Within r²SCAN+rVV10 with HSE06 band edges, monolayer PdSe2 supported on Pd(110) (remark: the sheet didn't stay whole; this method failed a lab check: a barrier's change between two contacts, against spectra) is found to have an Ec − EF at the interface of 1.11 eV and an EF − Ev at the interface of 1.14 eV.

Within r²SCAN+rVV10 with HSE06 band edges, P63/mmc Mg(10-11) on Fddd BaAu2P4(011) (remark: this method failed a lab check: a barrier's change between two metals on one substrate) is found to have an Ec − EF at the interface of 0.294 eV and an EF − Ev at the interface of 0.473 eV.

tetragonal Ta2Ni(211)/cubic KCl(100) was studied in r²SCAN+rVV10 with HSE06 band edges (remark: this method failed a lab check: a barrier's change between two metals on one substrate), where its Ec − EF at the interface equals 1.62 eV and its EF − Ev at the interface equals 4.97 eV.

Within r²SCAN+rVV10 with HSE06 band edges, cubic Nb3Al2C(100)/HfO2(001) (Pbca), coincidence cell 2 (remark: this method failed a lab check: a barrier's change between two metals on one substrate) is found to have an Ec − EF at the interface of 1.50 eV and an EF − Ev at the interface of 4.51 eV.

Cu(001)/HfO2(−111) (baddeleyite structure) was studied in r²SCAN+rVV10 with HSE06 band edges, where its Ec − EF at the interface equals 1.94 eV.

cubic Al(110)/cubic Tl2PtCl6(110) was studied in r²SCAN+rVV10 with HSE06 band edges (remark: this method failed a lab check: a barrier's change between two metals on one substrate), where its Ec − EF at the interface equals 0.270 eV and its EF − Ev at the interface equals 2.29 eV.

In experiments on Ta on Ge, the Schottky barrier for electrons is 0.552 eV (n-type, sputtered, no nitrogen). a film of Ta on Ge(001) was studied in r²SCAN with HSE06 band edges, where its Ec − EF at the interface equals 0.537 eV and its EF − Ev at the interface equals 0.116 eV.

cubic Au(111)/rhombohedral RbLaS2(10-14), coincidence cell 2 was studied in r²SCAN+rVV10 with HSE06 band edges (remark: this method failed a lab check: a barrier's change between two metals on one substrate), where its Ec − EF at the interface equals 1.47 eV and its EF − Ev at the interface equals 1.96 eV.

Within r²SCAN+rVV10 with HSE06 band edges, hexagonal ZrB2(0001)/orthorhombic BaCl2(001), coincidence cell 3 (remark: this method failed a lab check: a barrier's change between two metals on one substrate) is found to have an Ec − EF at the interface of 0.582 eV and an EF − Ev at the interface of 5.67 eV.

trigonal Sb2Te(0001)/hexagonal LiO(10-10) was studied in r²SCAN+rVV10 with HSE06 band edges (remark: this method failed a lab check: a barrier's change between two metals on one substrate), where its Ec − EF at the interface equals 3.21 eV and its EF − Ev at the interface equals 1.15 eV.

cubic MgAu(110)/cubic CaO(100) was studied in r²SCAN+rVV10 with HSE06 band edges (remark: this method failed a lab check: a barrier's change between two metals on one substrate), where its Ec − EF at the interface equals 2.03 eV and its EF − Ev at the interface equals 3.28 eV.

P4/mmm FePt(001) on P-43m Cu3TaS4(100) was studied in r²SCAN+rVV10 with HSE06 band edges (remark: this method failed a lab check: a barrier's change between two metals on one substrate), where its Ec − EF at the interface equals 1.06 eV and its EF − Ev at the interface equals 1.79 eV.

I41md NbP(001) on I41/a CaMoO4(001) was studied in r²SCAN+rVV10 with HSE06 band edges (remark: this method failed a lab check: a barrier's change between two metals on one substrate), where its Ec − EF at the interface equals 0.427 eV and its EF − Ev at the interface equals 4.39 eV.

Within r²SCAN+rVV10 with HSE06 band edges, hexagonal NbSe2(0001)/trigonal CaMg2As2(0001) (remark: this method failed a lab check: a barrier's change between two metals on one substrate) is found to have an Ec − EF at the interface of 1.79 eV and an EF − Ev at the interface of 0.0530 eV.

Within r²SCAN+rVV10 with HSE06 band edges, monolayer SnS2 supported on NbN(100) (remark: the sheet didn't stay whole; this method failed a lab check: a barrier's change between two contacts, against spectra) is found to have an Ec − EF at the interface of 0.230 eV and an EF − Ev at the interface of 2.23 eV.

Within r²SCAN+rVV10 with HSE06 band edges, hexagonal V2AlC(0001)/monoclinic LuTaO4(010) (remark: this method failed a lab check: a barrier's change between two metals on one substrate) is found to have an Ec − EF at the interface of 1.21 eV and an EF − Ev at the interface of 4.49 eV.